At the PBE level, a sheet of ScAsSeTe2 (remark: doubtful) shows an E_vac − E_VBM of 5.6 eV.